First-principles data

intermetallic Mn2Al2PbSn [P4mm, #99]
functional: DFT-LDA
E_f: 0.06 eV per atom

ordered Sn0.5Ge0.5 [F222, #22]
functional: LAK
remark: doubtful: it includes the strain energy of another functional's geometry
E_f: 0.46 eV per atom

copper magnesium oxide (CuMgO2) [P4/mmm, #123]
functional: GGA-PBEsol
remark: doubtful: it includes the strain energy of another functional's geometry
E_f: -1.74 eV per atom

Zr2Al3C4 [P63/mmc]
functional: DFT-LDA
remark: doubtful: it includes the strain energy of another functional's geometry
E_f: -0.54 eV per atom

GaSb2P2As [P3m1, #156]
functional: PET-OMAD-S (machine-learned potential)
remark: doubtful: it relaxed to a cell whose proportions differ from the given one's by over 8%
E_f: 0.12 eV per atom

ordered Ge0.5Si0.5O2 [C2/m, #12]
functional: SevenNet-l3i5 (machine-learned potential)
E_f: -2.09 eV per atom

CuFeSeTe [R3m, #160]
functional: GGA-PBE
remark: doubtful: it includes the strain energy of another functional's geometry
E_f: 0.16 eV per atom

intermetallic Ag3CuSn4 [P-3m1, #164]
functional: PET-OMat-S (machine-learned potential)
E_f: 0.02 eV per atom

zinc gallium arsenide (ZnGa2As2) [Cmmm, #65]
functional: DFT-LDA
E_f: 0.11 eV per atom

AgBiSeTe [R3m]
functional: PBE+D3(BJ)
E_f: -0.07 eV per atom

Ge5Sn [I-4m2, #119]
functional: MACE-MPA-0 (machine-learned potential)
E_f: 0.03 eV per atom

intermetallic Ti2Ru4IrAl3 [P4mm, #99]
functional: SevenNet-0 (machine-learned potential)
E_f: -0.84 eV per atom

Mn2NF [R-3m, #166]
functional: GGA-PBEsol
remark: not the ground state; doubtful: it includes the strain energy of another functional's geometry
E_f: -0.61 eV per atom

tungsten zirconium sulfide (WZrS4), two-dimensional crystal
functional: PET-MAD-S 1.6 (machine-learned potential)
E_f: -1.20 eV per atom

NaSb2NbO6 [P4mm, #99]
functional: SevenNet-0+D3(BJ) (machine-learned potential)
E_f: -1.70 eV per atom

ordered AuGaS0.5Se1.5 [P3m1, #156]
functional: MACE-MPA-0 (machine-learned potential)
remark: doubtful: it includes the strain energy of another functional's geometry
E_f: -0.13 eV per atom

LiSnN [P63mc]
functional: SevenNet-0 (machine-learned potential)
E_f: -0.21 eV per atom

barium lead hafnium oxide (BaPbHf2O6) [Pmm2, #25]
functional: MACE-MPA-0+D3(BJ) (machine-learned potential)
E_f: -3.20 eV per atom

TiTa2NbAl12 [Pmmm]
functional: PET-MAD-S 1.6 (machine-learned potential)
E_f: -0.42 eV per atom

molybdenum sulfide (MoS) [P6_3/mmc, #194]
functional: GGA-PBEsol
remark: doubtful
E_f: -0.24 eV per atom

ordered Sn0.1Si0.4Ge0.5 [I-4m2, #119]
functional: r²SCAN
remark: doubtful: it includes the strain energy of another functional's geometry
E_f: 0.06 eV per atom

anti-Ruddlesden-Popper Sr4P2O
functional: GGA-PBEsol
E_f: -1.59 eV per atom

Ba4As3 [I-43d]
functional: r²SCAN
E_f: -1.31 eV per atom

ScSiGeNbO8 [I-4m2, #119]
functional: MACE-MPA-0 (machine-learned potential)
E_f: -2.69 eV per atom